Within DFT (r2SCAN), TaMnB$_2$ (Pmc2$_1$, orthorhombic) is found to have a net spin moment of 0.57 μB/atom.
Within r²SCAN+U+rVV10, VTcF6 (R-3) is found to have a net spin moment of 0.00 μB/atom.
Within DFT (r2SCAN), CaAl2Si2-type BaCd$_2$As$_2$ is found to have a net spin moment of 0.00 μB/atom.
Hf$_8$Fe$_{11}$Co$_4$Zn (Pmm2, orthorhombic) was studied in DFT (r2SCAN), where its net spin moment equals 1.04 μB/atom.
Within DFT (r2SCAN), Sr2Cd17 (R-3m) is found to have a net spin moment of 0.00 μB/atom.
Within DFT (r2SCAN), V2H (P42/nmc) is found to have a net spin moment of 0.00 μB/atom.
Within DFT (PBEsol), Ba3Ho4O9 (R3) (remark: 4f moments left out) is found to have a net spin moment of 0.00 μB/atom.
Within DFT (r2SCAN), AgInTe (P4/nmm, tetragonal) is found to have a net spin moment of 0.00 μB/atom.
Within DFT (PBE), MnCu$_3$Ge (P4/nmm, tetragonal) is found to have a net spin moment of 0.00 μB/atom.
RbF·H2O (Cmce) was studied in r²SCAN+rVV10, where its net spin moment equals 0.00 μB/atom.
Within r²SCAN+rVV10, Ba$_2$HgO$_2$I$_2$ (C2/m, monoclinic) is found to have a net spin moment of 0.00 μB/atom.
LuCo$_2$Ge$_2$ (I4/mmm, tetragonal) was studied in DFT (PBE), where its net spin moment equals 0.00 μB/atom.